Calculations on the recoil ejection of H from the surface of Si(110), with one H on each top Si atom, then modified (added HF: 4.8 per nm²) (kick along the outward normal to the H atom, which has 1 H-Si bond to the surface and lies 0.05 Å below the highest atom, 1.25 nm² cell at 0 K, one trajectory after a recoil of 4.338 eV) with r2SCAN molecular dynamics yield a magnetisation integrated within the H's atomic spheres at t = 1.93 fs of 0.00 μ_B, a magnetisation integrated within the H's atomic spheres at t = 4.21 fs of 0.00 μ_B, a magnetisation integrated within the H's atomic spheres at t = 7.24 fs of 0.27 μ_B, a magnetisation integrated within the H's atomic spheres at t = 11.22 fs of 0.33 μ_B and a magnetisation integrated within the H's atomic spheres at t = 17.9 fs of 0.37 μ_B.